Q: What does LDA give for the SnGeSSe(11-20) surface [R3m] (4.0 Å thick layer)?
A: The ionization potential is 5.03 eV.

Task: estimate the SevenNet-0 (machine-learned potential) result for orthorhombic ZrRuP.
Answer: volume 15.5 Å³ per atom

Q: What does PBEsol give for a neutral missing Nb atom (site 1 of 2) in TaNbN2 [Pmm2] (24-atom supercell, referenced to the pure elements)?
A: The formation energy is 4.10 eV.

Q: What does PBE give for Te substituting for P (next to 4 In) in In2AlP3 [P3m1] (sublattice concentration 1/12) (remark: doubtful)?
A: The substitution energy is 1.00 eV.

Q: What does PET-OMat-S (machine-learned potential) give for Zr2TaTiSi8 [C222]?
A: The bulk modulus is 136 GPa.

Task: estimate the PBE result for the (10-10) surface of Ge3Si [P63mc] (3.5 Å film, hydrogen-capped).
Answer: calculated smallest direct gap 1.650 eV

Q: What does LAK give for the NaCl-type KH(110) surface (4.0 Å thick layer)?
A: The electron affinity is 0.72 eV.

Q: What does PBEsol give for the HfMoSi(001) surface [Pnma] (12.2 Å thick layer)?
A: The density of states within about 0.2 eV of the Fermi level is 0.527 states/eV per atom.

Task: estimate the PET-OMAD-S (machine-learned potential) result for the CSi2(010) surface [C2/m] (6.5 Å thick layer).
Answer: surface energy 1.54 J/m²

Q: What does PBE give for Al substituting for Cu in BaCu2As2 [I4/mmm] (sublattice concentration 1/10) (remark: doubtful: it includes the strain energy of another functional's geometry)?
A: The substitution energy is -0.66 eV.

Q: What does PBE give for GeSiC [P3m1]?
A: The density of states within about 0.2 eV of the Fermi level is 0.179 states/eV per atom.

Task: estimate the PBE result for the TiMoN2(10-10) surface [P-3m1] (9.8 Å thick layer).
Answer: work function 4.23 eV

Task: estimate the LDA result for a neutral In vacancy (site 1 of 3) in In7PAs6 [R3] (28-atom cell, from the pure elements) (remark: doubtful: it includes the strain energy of another functional's geometry).
Answer: formation energy 3.96 eV

Task: estimate the PBE+D3(BJ) result for neutral interstitial Nb in SnHfNb2S8 [P3m1] (48-atom supercell, referenced to the pure elements).
Answer: formation energy -1.37 eV

Task: estimate the PBE result for Al substituting for Zn (site 2 of 2) in MgZnO2 [Cm] (25% Al).
Answer: lattice constant a 11.86 Å, lattice constant b 3.304 Å, lattice constant c 5.664 Å, mean distance from the doped site to its 4 nearest neighbours 1.822 Å and change in volume per atom 0.025 %

Task: estimate the PBE result for Zn substituting for Li in Li6CoCl8 [I4/mmm] (1 in 12).
Answer: substitution energy 2.32 eV

Q: What does WC give for SrCa [P4/mmm]?
A: The calculated band gap is 0.00 eV.

Task: estimate the PBE result for Sb substituting for Si (next to 1 Co and 3 Ni) in Co2NiSi6 [P-3m1] (sublattice concentration 1/24) (remark: doubtful: it includes the strain energy of another functional's geometry).
Answer: substitution energy 1.77 eV

Q: What does PET-MAD-S 1.6+D3(BJ) (machine-learned potential) give for a 2D slab of Hf3TiSe8 [C2/m] (1 monolayer)?
A: The cleavage energy is 0.37 J/m².

Task: estimate the PET-MAD-S 1.6 (machine-learned potential) result for the Co3Si(0001) surface [P6_3/mmc] (7.8 Å thick layer).
Answer: surface energy 2.42 J/m²

Task: estimate the LDA result for the PdNi(001) surface [C2/m] (8.6 Å thick layer) (remark: doubtful: it includes the strain energy of another functional's geometry).
Answer: surface energy 2.42 J/m²

Task: estimate the PBE+D4 result for a 2D slab of gamma-InSe [R3m] (2-layer-thick film).
Answer: ionization potential 5.66 eV

Q: What does PBE give for the PtSn4(001) surface [Ccce] (12.8 Å thick layer)?
A: The density of states within about 0.2 eV of the Fermi level is 0.473 states/eV per atom.

Task: estimate the r2SCAN result for a neutral missing Sn atom in ZnSnP2 [P-4m2] (32-atom supercell, referenced to the pure elements) (remark: doubtful).
Answer: formation energy 4.77 eV